Task: estimate the PBEsol result for CaLa2MnO6 (calcium lanthanum manganese oxide) (space group R-3, no. 148).
Answer: enthalpy of formation -2.94 eV atom⁻¹

Q: What does PBEsol give for Ti3Au3Zn3Al2Ga (space group P-1) (P-1 order with 56% unlike pairs)?
A: The enthalpy of formation is -0.41 eV atom⁻¹.

Task: estimate the LDA result for WRu2Ni3Al4 (space group P4mm) (remark: doubtful: it includes the strain energy of another functional's geometry).
Answer: enthalpy of formation -0.52 eV atom⁻¹

Task: estimate the PBEsol result for PAuF6 (space group Fm-3m, no. 225).
Answer: enthalpy of formation -1.92 eV atom⁻¹

Q: What does PBEsol give for Si5C3 (space group P-4m2, no. 115)?
A: The enthalpy of formation is 0.82 eV atom⁻¹.

Q: What does PBEsol give for CuInSn (space group F-43m)?
A: The enthalpy of formation is -0.03 eV atom⁻¹.

Q: What does r2SCAN give for Ti2NbGe2 (titanium niobium germanide) (space group P4/mbm, no. 127)?
A: The enthalpy of formation is -0.68 eV atom⁻¹.

Q: What does BEEF-vdW give for the Ta-Fe-Ni compound TaFeNi2 (space group P4/mmm, no. 123)?
A: The enthalpy of formation is -0.21 eV atom⁻¹.

Q: What does r2SCAN give for LaZrN2 (space group R-3m)?
A: The enthalpy of formation is -1.82 eV atom⁻¹.

Task: estimate the SCAN result for CaTiCl6 (calcium titanium chloride) (space group R-3, no. 148) (remark: doubtful: it includes the strain energy of another functional's geometry).
Answer: enthalpy of formation -2.15 eV atom⁻¹

Q: What does PBEsol give for Ca2TiSnO6 (calcium titanium tin oxide) (space group Fm-3m, no. 225)?
A: The enthalpy of formation is -2.66 eV atom⁻¹.

Q: What does r2SCAN give for TaMoSi3C5 (space group P3m1)?
A: The enthalpy of formation is -0.05 eV atom⁻¹.

Task: estimate the PET-OMAD-S (machine-learned potential) result for Ta2MoAs6 (space group C222) (remark: doubtful: it relaxed to a cell whose proportions differ from the given one's by over 8%).
Answer: enthalpy of formation -0.11 eV atom⁻¹

Task: estimate the r2SCAN+rVV10 result for SrScAg2Ga2 (space group P-3m1).
Answer: enthalpy of formation -0.47 eV atom⁻¹

Task: estimate the r2SCAN result for NiPt2PdSi4 (nickel platinum palladium silicide) (space group Pm, no. 6).
Answer: enthalpy of formation -0.60 eV atom⁻¹

Task: estimate the MACE-MPA-0 (machine-learned potential) result for PtGa2SnO6 (platinum gallium tin oxide) (space group R3, no. 146).
Answer: enthalpy of formation -1.36 eV atom⁻¹

Task: estimate the SCAN result for ordered Sn0.625Ge0.375O (space group P4mm, no. 99) (P4mm-ordered, unlike-pair fraction 50%) (remark: doubtful: it includes the strain energy of another functional's geometry).
Answer: enthalpy of formation -1.26 eV atom⁻¹

Q: What does MS2 give for Ba2Au4CuGe3 (barium gold copper germanide) (space group P-4m2, no. 115) (remark: doubtful: it includes the strain energy of another functional's geometry)?
A: The enthalpy of formation is -0.48 eV atom⁻¹.

Q: What does PBEsol give for CaMgY2O8 (calcium magnesium yttrium oxide) (space group Cm, no. 8)?
A: The enthalpy of formation is -2.38 eV atom⁻¹.

Q: What does PBEsol give for Li5SbO4 (space group C2/m, no. 12)?
A: The enthalpy of formation is -1.67 eV atom⁻¹.

Task: estimate the PET-OMat-S (machine-learned potential) result for Sr3Ca3Zn2 (space group Pmmm).
Answer: enthalpy of formation -0.10 eV atom⁻¹

Task: estimate the r2SCAN result for the Cd-Ag compound CdAg3 (space group Pnma, no. 62).
Answer: enthalpy of formation -0.04 eV atom⁻¹

Q: What does SevenNet-l3i5+D3(BJ) (machine-learned potential) give for C4H12Br4FeN (space group F-43m, no. 216)?
A: The enthalpy of formation is -0.36 eV atom⁻¹.

Task: estimate the PBEsol result for the Hf-Cu-Ga compound HfCuGa (space group Pnma, no. 62).
Answer: enthalpy of formation -0.43 eV atom⁻¹

Q: What does r2SCAN give for ordered Ga0.875Al0.125As0.25Sb0.75 (space group Pm, no. 6)?
A: The enthalpy of formation is -0.27 eV atom⁻¹.

Q: What does LDA give for the Sc-Au-Al compound ScAuAl (space group P-62m, no. 189) (remark: doubtful: it includes the strain energy of another functional's geometry)?
A: The enthalpy of formation is -0.83 eV atom⁻¹.

Q: What does r2SCAN+SOC give for the Ti-Ga compound Ti5Ga3 (space group Cmmm, no. 65)?
A: The enthalpy of formation is -0.44 eV atom⁻¹.

Task: estimate the BEEF-vdW result for Nb3Co4Ge4 (niobium cobalt germanide) (space group Immm, no. 71).
Answer: enthalpy of formation -0.32 eV atom⁻¹

Task: estimate the HSE06 result for the Mg-Au-Pb compound Mg4Au3Pb (space group R-3m, no. 166) (remark: doubtful: it includes the strain energy of another functional's geometry).
Answer: enthalpy of formation -0.42 eV atom⁻¹

Q: What does LAK give for Sc2TiC2 (scandium titanium carbide) (space group C2/m, no. 12) (remark: doubtful: it includes the strain energy of another functional's geometry)?
A: The enthalpy of formation is -0.60 eV atom⁻¹.

Q: What does PET-OMat-S (machine-learned potential) give for the Fe-Ru-Pt-Ni compound Fe3Ru2Pt4Ni3 (space group P2/m, no. 10) (remark: not the ground state)?
A: The enthalpy of formation is -0.07 eV atom⁻¹.

Task: estimate the r2SCAN result for Ba5BiAsO2 (space group Cm, no. 8).
Answer: enthalpy of formation -1.91 eV atom⁻¹